HSE06 ΔSCF on r2SCAN+rVV10 geometries gives an N atom (in C6H17HfN2; bonded to 2 C and Hf; one of 2 alike) of the adsorbed product of the step O-Hf(NEtMe)3* + H2 → O-HfH(NEtMe)2* + HNEtMe (earlier: Hf(NEtMe)4 binds at O-H and loses NEtMe as HNEtMe) on SiO2(101) (α-cristobalite, single SiOH: 4.9 nm⁻²) (surface concentration Γ = 0.61 nm⁻²) (remark: not checked against measurements; the product may have lower forms) a N 1s core-level shift relative to N bonded to 2 C and one Hf in gas-phase Hf(NEtMe)4 of 0.05 eV.

PBEsol ΔSCF on r2SCAN+rVV10 geometries predicts that an N atom (in C6H18N3Ti; bonded to 2 C and Ti, and to Ir of the surface; one of 2 alike) of the adsorbed product of the step Ti(NMe2)4 → Ti(NMe2)3* + NMe2* on bare Ir(111) surface (surface concentration Γ = 0.98 nm⁻²) (remark: not checked against measurements; the product may have lower forms) has a N 1s binding energy shift with respect to N bound to 2 C and one Ti in gas-phase TDMAT (work function of the adsorbate-free surface added) of 1.41 eV.

HSE06 ΔSCF predicts that an N atom (bonded to 1 Al at 1.88 Å and 3 Ga at 1.92 to 1.95 Å; 3.4 Å from the defect's centre; 3.9 Å into the Al0.25Ga0.75N from the interface at the metal face (0001) of Al0.25Ga0.75N) at a Ga dangling bond (backed by three N) with Si in place of the Ga (charge 0; 0.5 Å into the Al0.25Ga0.75N from the interface at the metal face (0001) of Al0.25Ga0.75N) in a stack of SiO2 on the polar faces of Al0.25Ga0.75N (remark: atoms' shifts narrowly missed their lab check; one small model of the interface) has a N 1s core-level shift relative to the mean binding energy inside defect-free Al0.25Ga0.75N of -0.10 eV.

r2SCAN ΔSCF on HSE06 geometries predicts that an N atom (bonded to 3 Si at 1.71 to 1.76 Å; 6.6 Å from the defect's centre; 2.9 Å into the amorphous Si3N4 from the interface) at interstitial O (charge -2; 0.8 Å into the amorphous SiO2 from the interface) in a stack of SiO2/Si3N4 (remark: atoms' shifts narrowly missed their lab check; one small model of the interface; atoms move off their sites; not converged with the cell's size) has a N 1s core-level shift with respect to the mean binding energy in the interior of a-Si3N4 without the defect of -0.82 eV.

PBEsol ΔSCF on HSE06 geometries predicts that an N atom (bonded to 2 Si at 1.62 to 1.68 Å with an angle of 132°; 4.0 Å from the defect's centre; 0.4 Å into the amorphous Si3N4 from the interface) at a Si vacancy (charge 0; 2.5 Å into the Si from the interface) in a stack of Si3N4 on Si(001) (remark: atoms' shifts narrowly missed their lab check; one small model of the interface; atoms move off their sites) has a N 1s core-level shift with respect to the mean binding energy in the interior of a-Si3N4 without the defect of -1.55 eV, a N 1s initial-state shift with respect to the average binding energy in the interior of the amorphous Si3N4 without the defect of -0.63 eV and a total minus initial-state N 1s BE shift, both measured from the mean line inside the amorphous Si3N4 with the defect absent of -0.92 eV.

HSE06 ΔSCF on r2SCAN+rVV10 geometries gives an N atom (bonded to 2 H and N, and to Zn of the surface; donating an H bond to O; one of 2 alike) of intact adsorbed N2H4 on hydroxylated (0001) surface of wurtzite ZnO with 5.6 bridging OH groups per nm² (surface concentration Γ = 0.92 nm⁻²) (remark: not checked against measurements; the slab has an unscreened polarization field; a bond of the surface opens) a N 1s binding energy shift relative to N bonded to 2 H and N in gas-phase N2H4 of -1.73 eV.

r2SCAN ΔSCF on HSE06 geometries predicts that an N atom (bonded to 2 Si at 1.72 Å and 1 Ga at 1.90 Å; 2.8 Å from the defect's centre; 1.2 Å into the amorphous Si3N4 from the interface at the Ga face (0001) of GaN) at an N dangling bond (backed by two Si and one Ga) (charge 0; spin moment 1 μB; 1.3 Å into the amorphous Si3N4 from the interface at the Ga face (0001) of GaN) in a stack of Si3N4 on the polar faces of GaN (remark: atoms' shifts narrowly missed their lab check; one small model of the interface; the mean of any spin-split line; the carrier is trapped on other atoms nearby) has a ΔE_B(N 1s) relative to the same atom in the defect-free system of -0.04 eV.

PBEsol ΔSCF on HSE06 geometries predicts that an N atom (bonded to 1 H at 1.02 Å and 2 Si at 1.75 to 1.81 Å; 2.7 Å from the defect's centre; 2.2 Å into the amorphous Si3N4 from the interface at the N face (000-1) of Al0.25Ga0.75N) at an N vacancy (charge 0; spin moment 1 μB; 3.7 Å into the amorphous Si3N4 from the interface at the N face (000-1) of Al0.25Ga0.75N) in a stack of Si3N4 on the polar faces of Al0.25Ga0.75N (remark: atoms' shifts narrowly missed their lab check; one small model of the interface; the mean of any spin-split line; the carrier is trapped on other atoms nearby) has a ΔE_B(N 1s) relative to the same atom in the defect-free system of -0.03 eV.

PBEsol ΔSCF on HSE06 geometries predicts that an N atom (bonded to 3 Si at 1.69 to 1.79 Å; 4.5 Å from the defect's centre; 0.7 Å into the amorphous Si2N2O from the interface) at an N vacancy (charge -1; 3.2 Å into the amorphous Si2N2O from the interface) in a stack of Si(001)–Si2N2O interface (remark: atoms' shifts narrowly missed their lab check; one small model of the interface) has a N 1s core-level shift with respect to the mean binding energy in the interior of a-Si2N2O without the defect of -0.59 eV, a N 1s initial-state shift with respect to the average binding energy in the interior of the amorphous Si2N2O without the defect of -0.27 eV and a total minus initial-state N 1s BE shift, both measured from the mean line inside the amorphous Si2N2O with the defect absent of -0.32 eV.

PBEsol ΔSCF on r2SCAN+rVV10 geometries gives an N atom (in a molecule with no bond to the surface; bonded to 2 N; accepting an H bond from O) of intact adsorbed benzotriazole on (OH + H)/Si(100)-(2×1) (one pair per dimer, all OH on one side of the row) (surface concentration Γ = 0.85 nm⁻²) (remark: not checked against measurements; the surface is metastable, as it has a lower form; less sure, as electrons probably drifted into a level that the hole pulls down) a core-level N 1s binding-energy shift (relative to N bonded to 2 N in gaseous benzotriazole) of -0.35 eV.

r2SCAN ΔSCF on r2SCAN+rVV10 geometries predicts that an N atom (bonded to 2 C and Hf, and to Cu of the surface; one of 3 alike) of intact adsorbed HfCp(NMe2)3 on bare Cu(100) surface (surface concentration Γ = 0.99 nm⁻²) (remark: not checked against measurements) has a core-level N 1s binding-energy shift (relative to N bonded to 2 C and Hf in gaseous HfCp(NMe2)3, a mean over 3 such atoms, after adding the adsorbate-free surface's work function) of 0.49 eV, an initial-state part of the N 1s shift (relative to N bonded to 2 C and Hf in gaseous HfCp(NMe2)3, a mean over 3 such atoms, after adding the adsorbate-free surface's work function) of 2.62 eV and a final-state (screening) part of the N 1s shift (relative to N bonded to 2 C and Hf in gaseous HfCp(NMe2)3, a mean over 3 such atoms, after adding the adsorbate-free surface's work function) of -2.13 eV.

PBEsol ΔSCF on r2SCAN+rVV10 geometries gives an N atom (bonded to 2 C and Hf; one of 2 alike) of intact adsorbed HfCp(NMe2)3 on amorphous InGaZnO4 with 6.9 OH groups/nm² (surface concentration Γ = 0.86 nm⁻²) (remark: not checked against measurements; one small patch, and a learned potential made the glass; the surface is metastable, as it has a lower form) a N 1s core-level shift (CLS) vs. N bonded to 2 C and Hf in gas-phase CpHf(NMe2)3, averaged over 3 such atoms of -0.35 eV.

PBEsol ΔSCF on r2SCAN geometries predicts that the hydrogen–nitrogen complex (H_i–N_B) in hexagonal BN (at the measured lattice, charge +1, atom: N with 1 H at 1.05 Å and 3 N at 1.47 Å, part of the defect) (remark: such values missed their lab check) has a N 1s core-level shift relative to the perfect crystal of 7.41 eV.

HSE06 ΔSCF on r2SCAN geometries gives the silicon–silicon complex (Si_N–Si_N) in beta-N4Si3 (charge -2, on the N site with 3 Si at 1.73 to 1.74 Å, atom: N with 3 Si at 1.71 to 1.77 Å, 2.9 Å from the defect) (remark: such values missed their lab check) a N 1s binding energy shift with respect to the corresponding site in the pristine bulk of -1.86 eV and a N 1s binding energy minus its site-averaged value in the defect-free lattice of -1.76 eV.

HSE06 ΔSCF on r2SCAN+rVV10 geometries predicts that an N atom (in C9H24N3Zr; bonded to 2 C and Zr; accepting an H bond from O; one of 3 alike) of the adsorbed product of the step O-H* + Zr(NEtMe)4 → O-Zr(NEtMe)3* + HNEtMe on hydroxylated α-Al2O3(0001), with 15.3 bridging OH per nm² (coverage 0.73 per nm²) (remark: not checked against measurements; the product may have lower forms) has a N 1s core-level shift (CLS) referenced to N bonded to 2 C and Zr in a free Zr(NMeEt)4 molecule of -1.39 eV.

r2SCAN ΔSCF on HSE06 geometries gives an N atom (bonded to 1 H at 1.01 Å, 1 Al at 1.90 Å and 2 Ga at 1.97 Å; bonded to the added H; 6.4 Å into the Al0.25Ga0.75N from the interface at the N face (000-1) of Al0.25Ga0.75N) at interstitial H (charge +1; 5.4 Å into the Al0.25Ga0.75N from the interface at the N face (000-1) of Al0.25Ga0.75N) in a stack of (0001) Al0.25Ga0.75N capped with Al2O3 (remark: atoms' shifts narrowly missed their lab check; one small model of the interface; the glass has partly ordered) a ΔE_B(N 1s) relative to the same atom in the defect-free system of 1.37 eV.

PBEsol ΔSCF on r2SCAN geometries gives N on As's site next to Te on As's site in zinc-blende GaAs [F-43m] (charge +1, atom: N with 4 Ga at 2.03 to 2.08 Å, part of the defect) (remark: such values missed their lab check; one k-point can split like atoms by about 0.3 eV; less sure, as charge may have moved towards the hole) a N 1s XPS chemical shift vs. N on the As site (q = 0) of 0.26 eV.

r2SCAN ΔSCF on r2SCAN+rVV10 geometries gives an N atom (in C11H24HfN3; bonded to H, 2 C and Hf) of reacted HfCp(NMe2)3 (turned into C11H24HfN3 (with H from the slab, on O)) on TiO2(001) (anatase, hydroxylated, terminal OH at 4.7 nm⁻²) (surface concentration Γ = 0.78 nm⁻²) (remark: not checked against measurements; the real surface's full reconstruction is left out; other products may be lower) a N 1s core-level shift (CLS) vs. N bonded to 2 C and Hf in gas-phase CpHf(NMe2)3, averaged over 3 such atoms of 2.17 eV, an initial-state part of the N 1s shift relative to N bonded to 2 C and Hf in gaseous HfCp(NMe2)3, a mean over 3 such atoms of 2.57 eV and a screening contribution to the N 1s binding-energy shift relative to N bonded to 2 C and Hf in cyclopentadienyltris(dimethylamido)hafnium vapour, averaged over 3 such atoms of -0.40 eV.

HSE06 ΔSCF gives an N atom (bonded to 1 H at 1.01 Å and 3 Ga at 1.93 to 1.95 Å; bonded to the added H; 0.9 Å into the GaN from the interface at the N face (000-1) of GaN) at interstitial H (charge +1; 0.1 Å into the amorphous SiO2 from the interface at the N face (000-1) of GaN) in a stack of SiO2 on polar GaN surfaces (remark: atoms' shifts narrowly missed their lab check; one small model of the interface) a ΔE_B(N 1s) relative to the same atom in the defect-free system of 0.62 eV.

r2SCAN ΔSCF on r2SCAN+rVV10 geometries gives an N atom (in C9H24N3Zr; bonded to 2 C and Zr; N-C 1.45 to 1.46 Å, N-Zr 2.07 Å) of the adsorbed product of the step O-H* + Zr(NEtMe)4 → O-Zr(NEtMe)3* + HNEtMe on amorphous Ta2O5 with 4.7 OH groups/nm² (surface concentration Γ = 0.79 nm⁻²) (remark: not checked against measurements; one small patch, and a learned potential made the glass; the surface is metastable, as it has a lower form; the product may have lower forms) a N 1s core-level shift (CLS) referenced to N bonded to 2 C and Zr in a free Zr(NMeEt)4 molecule of -0.68 eV, an initial-state part of the N 1s shift (relative to N bonded to 2 C and Zr in gaseous Zr(NEtMe)4) of 0.12 eV and a final-state (screening) part of the N 1s shift (relative to N bonded to 2 C and Zr in gaseous Zr(NEtMe)4) of -0.80 eV.

PBEsol ΔSCF on r2SCAN+rVV10 geometries predicts that an N atom (in C2H6N; bonded to 2 C, and to Zr of the surface; N-C 1.43 to 1.45 Å, N-surface Zr 2.13 Å) of the adsorbed product of the step Hf(NMe2)3* → Hf(NMe2)2* + NMe2* (earlier: Hf(NMe2)4 dissociates at its bond to NMe2) on ZrO2(-111) (monoclinic, clean surface) (surface concentration Γ = 0.75 nm⁻²) (remark: not checked against measurements; the product may have lower forms) has a N 1s core-level shift with respect to N bound to 2 C and Hf in gas-phase Hf(NMe2)4 of -0.30 eV.

HSE06 ΔSCF on r2SCAN+rVV10 geometries predicts that an N atom (bonded to 2 C, and to La of the surface) of intact adsorbed pyridine on pristine (0001) facet of hexagonal-phase La2O3 (surface concentration Γ = 0.83 nm⁻²) (remark: not checked against measurements; a little less sure, as it converged slowly) has a N 1s XPS binding-energy shift relative to N bonded to 2 C in gas-phase py of -0.22 eV.

HSE06 ΔSCF on r2SCAN geometries gives a substitutional silver impurity at the gallium site in α-GaN (charge -2, atom: N with 3 Ga at 1.86 to 1.87 Å and 1 Ag at 2.26 Å, 2.3 Å from the defect) (remark: such values missed their lab check) a N 1s core-level shift relative to the perfect crystal of -1.78 eV.

PBEsol ΔSCF on r2SCAN+rVV10 geometries predicts that an N atom (in C16H40N4Ta, which has no bond to the surface; bonded to C and Ta) of reacted Ta(NtBu)(NEt2)3 (turned into C16H40N4Ta (with H from the slab, with no bond to the surface)) on Ru(0001)-(1×1)-H with H in all fcc hollows (surface concentration Γ = 0.63 nm⁻²) (remark: not checked against measurements; other products may be lower; the hole is probably overscreened in this small cell; a charge-transfer final state, so the main line may lie higher) has a core-level N 1s binding-energy shift (relative to N bonded to C and Ta in gaseous Ta(NtBu)(NEt2)3, after adding the adsorbate-free surface's work function) of 1.32 eV.

HSE06 ΔSCF on r2SCAN geometries gives the scandium–nitrogen complex (Sc_Mg–N_O) in B1 MgO (charge 0, atom: N with 1 Sc at 2.00 Å and 5 Mg at 2.10 Å, part of the defect) (remark: such values missed their lab check) a N 1s XPS chemical shift vs. N on the O site (q = -1) of 1.06 eV.

PBEsol ΔSCF on r2SCAN+rVV10 geometries predicts that an N atom (bonded to H and 2 Si, and to In of the surface) of intact adsorbed SiMe3(NHSiMe3) on clean InP(110) surface (surface concentration Γ = 0.68 nm⁻²) (remark: not checked against measurements) has a N 1s core-level shift with respect to N with H and 2 Si neighbors in free SiMe3(NHSiMe3) of 0.31 eV.

PBEsol ΔSCF on r2SCAN+rVV10 geometries predicts that an N atom (in H3N2; bonded to H and N, and to 2 Ni of the surface) of the adsorbed product of the step N2H4 → NHNH2* + H* (N2H4 dissociates at a bond to H) on bare Ni(111) surface (surface concentration Γ = 1.20 nm⁻²) (remark: not checked against measurements; the product may have lower forms) has a N 1s binding energy shift with respect to N bound to 2 H and another N in gaseous N2H4 (adsorbate-free surface's work function added) of -1.60 eV.

PBEsol ΔSCF on r2SCAN geometries gives the yttrium–titanium complex (Y_Al–Ti_Al) in w-AlN (charge +1, atom: N with 1 Ti at 1.88 Å, 2 Al at 1.89 Å and 1 Y at 2.20 Å, 1.9 Å from the defect) (remark: such values missed their lab check) a N 1s core-level shift relative to the perfect crystal of 0.46 eV.

HSE06 ΔSCF on r2SCAN+rVV10 geometries predicts that an N atom (in C8H26N4Sn; bonded to H, 2 C and Sn; donating an H bond to O; N-C 1.46 Å, N-Sn 2.30 Å) of reacted Sn(NMe2)4 (turned into C8H26N4Sn (with H2 from the slab, on Ge)) on Si0.5Ge0.5(100), with OH on each dimer's Si and H on its Ge, on alternate sides of the row (coverage 0.82 per nm²) (remark: not checked against measurements; one random arrangement of the alloy; other products may be lower) has a N 1s BE shift vs. N bonded to 2 C and Sn in Sn(NMe2)4(g) of 0.45 eV.

PBEsol ΔSCF on r2SCAN+rVV10 geometries gives an N atom (bonded to 2 C and Sn; N-C 1.45 Å, N-Sn 2.07 Å) of intact adsorbed Sn(NMe2)4 on bare cubic TaN(100), distorted (coverage 0.65 per nm²) (remark: not checked against measurements; the thin slab distorts; the surface is metastable, as it has a lower form; the slab is probably too thin, so it may be 0.4 eV off; at best metastable, as a reacted form is lower; the hole is probably overscreened in this small cell; a charge-transfer final state, so the main line may lie higher) a vacuum-referenced N 1s binding-energy shift (using the adsorbate-free surface work function) relative to N bonded to 2 C and Sn in gaseous Sn(NMe2)4 of -1.19 eV.

LAK ΔSCF on r2SCAN geometries gives an N atom (bonded to 6 Ti at 2.13 to 2.17 Å; 3.0 Å from the defect's centre; 3.5 Å into the electrode from the electrode's outer plane that the polarization points towards) at O on N's site (3.5 Å into the electrode from the electrode's outer plane that the polarization points towards) in a stack of o-Hf0.5Zr0.5O2 layer with a TiN(111) electrode on each side (remark: atoms' shifts narrowly missed their lab check; one small model of the interface; the stack's own moments are left out) a ΔE_B(N 1s) relative to the same atom in the defect-free system of 0.05 eV.

LAK ΔSCF on r2SCAN geometries gives an N atom (bonded to 4 Ti at 2.05 to 2.10 Å and 1 La at 2.52 Å; bonded to the added La; in the electrode's outer plane) at La on Ti's site (1.0 Å outside the electrode's outer plane) in a stack of MIM structure with a monoclinic HfO2(010) dielectric and TiN(001) electrodes (remark: atoms' shifts narrowly missed their lab check; one small model of the interface; the stack has a lower, rebuilt form; includes a wider rearrangement of the stack) a ΔE_B(N 1s) relative to the same atom in the defect-free system of -0.45 eV.